Calculated properties

formula & symmetry & case & method & remark & result \\
\hline
AlBrH & Immm & - & r2SCAN & doubtful: it relaxed to a cell whose proportions differ from the given one's by over 8% & lowest zone-center optical phonon frequency (negative if imaginary) -146.9 1/cm; ⟨ε$_{∞}$⟩ 4.661; long-wavelength index of refraction (isotropic average) 2.159 \\
LaPt5Al2 & I4/mmm & - & r2SCAN & - & lowest zone-center optical phonon frequency (negative if imaginary) 59.68 1/cm \\
Mo$_{7}$Nb & Im$\bar{3}$m & - & PBEsol & - & lowest zone-center optical phonon frequency (negative if imaginary) 154.1 1/cm; electron-phonon coupling strength λ 0.338; electron mean free path λ (300 K) 15.27 nm \\
CdSe$_{2}$Sn & P4/mmm & - & r2SCAN & - & lowest zone-center optical phonon frequency (negative if imaginary) 38.30 1/cm \\
F$_{6}$SrTi & R$\bar{3}$m & - & PET-MAD-S 1.6+D3(BJ) (machine-learned potential) & - & lowest zone-center optical phonon frequency (negative if imaginary) -69.47 1/cm \\
SrSn2Bi & P4/mmm & - & r2SCAN & - & lowest zone-center optical phonon frequency (negative if imaginary) -42.73 1/cm \\
ordered Mg$_{0.25}$Hg$_{0.5}$Zn$_{0.25}$Te & R3m & - & r2SCAN & - & lowest zone-center optical phonon frequency (negative if imaginary) 17.90 1/cm \\
AgAsBa$_{2}$ & Fm$\bar{3}$m & - & PBEsol & - & lowest zone-center optical phonon frequency (negative if imaginary) 71.68 1/cm; birefringence n$_{∥}$ − n$_{⊥}$ relative to the optic axis 0.000 \\
ordered W$_{0.5}$Mo$_{0.5}$O$_{3}$ & R3m & at 4 GPa & r2SCAN & - & lowest zone-center optical phonon frequency (negative if imaginary) -94.75 1/cm \\
AlBLi$_{2}$S$_{4}$ & I$\bar{4}$ & - & r2SCAN & - & lowest zone-center optical phonon frequency (negative if imaginary) 145.9 1/cm \\
CIn$_{2}$ & P6$_{3}$/mmc & - & r2SCAN & - & lowest zone-center optical phonon frequency (negative if imaginary) 39.27 1/cm \\
AlSb & P63/mmc & - & LDA & - & lowest zone-center optical phonon frequency (negative if imaginary) 104.3 1/cm \\